Q: What does r2SCAN, intrinsic part, bands filled at 300 K give for tetragonal LaAuSb2 in P4/nmm, no. 129?
A: The spin Hall conductivity σSH from the r2SCAN meta-GGA is -32 ħ/e S/cm and the collinear spin Hall conductivity from r2SCAN with spins parallel to the spin current is 17 ħ/e S/cm.

Task: estimate the r2SCAN, intrinsic part, bands filled at 300 K result for tetragonal LaAuBi2 in P4/nmm, no. 129.
Answer: spin Hall conductivity σSH from the r2SCAN meta-GGA 370 ħ/e S/cm and collinear spin Hall conductivity from r2SCAN with spins parallel to the spin current 189 ħ/e S/cm

Task: estimate the r2SCAN, intrinsic part, bands filled at 300 K result for tetragonal LaAuPb2 in P4/nmm, no. 129.
Answer: spin Hall conductivity σSH from the r2SCAN meta-GGA -124 ħ/e S/cm and collinear spin Hall conductivity from r2SCAN with spins parallel to the spin current 272 ħ/e S/cm

Task: estimate the r2SCAN, intrinsic part, bands filled at 300 K result for tetragonal LaIrGeO in P4/nmm, no. 129.
Answer: spin Hall conductivity σSH from the r2SCAN meta-GGA 62 ħ/e S/cm and collinear spin Hall conductivity from r2SCAN with spins parallel to the spin current 78 ħ/e S/cm

Task: estimate the r2SCAN, intrinsic part, bands filled at 300 K result for tetragonal Mg2IrPt2Zn in P4/mmm, no. 123.
Answer: spin Hall conductivity σSH from the r2SCAN meta-GGA 543 ħ/e S/cm and collinear spin Hall conductivity from r2SCAN with spins parallel to the spin current 160 ħ/e S/cm